amorphous InGaZnO4 of low density (5.24 g/cm³), O atom (bonded to 1 In and 2 Ga; 3.59 Å from the defect) at interstitial H (charge +1; as a hydroxyl; nearest metals Ga at 2.4 Å, Ga at 2.5 Å, Ga at 2.5 Å, Ga at 2.6 Å and Zn at 2.8 Å) by r2SCAN (remark: such values missed their lab check; a learned potential made the glass) => ¹⁷O C_Q 4.14 MHz, asymmetry parameter η of the electric field gradient tensor 0.29